First-principles data

With TASK, we obtain for a V_In centre in the near-interface region of Al$_{2}$O$_{3}$ on cation-terminated In$_{0.5}$Ga$_{0.5}$As(001) (9.3 Å into the In0.5Ga0.5As from interface 2, the lower cation-terminated (001) face of In0.5Ga0.5As against Al2O3, at a site bonded to 4 As) (remark: one site in one model; a metastable level in HSE06; the defect moves or rebonds away from this site; not converged with the cell's size; the same calculation in HSE06 missed its lab check) an energy of the +1/0 transition level relative to the valence-band edge of In$_{0.5}$Ga$_{0.5}$As of 0.60 eV.